DFT results

Within r2SCAN+U, Ba₂CdNpO₆ (P2₁/c) is found to have a maximum sphere-projected spin moment of 1.06 μ_B and an energy of the most stable non-altermagnetic spin configuration with respect to the most stable altermagnetic one of -0.2 meV per magnetic atom.
Within r2SCAN meta-GGA, La₄FeSb₂S₁₀ (Pbcm) is found to have a maximum sphere-projected spin moment of 3.19 μ_B and an energy of the most stable non-altermagnetic spin configuration with respect to the most stable altermagnetic one of -15 meV per magnetic atom.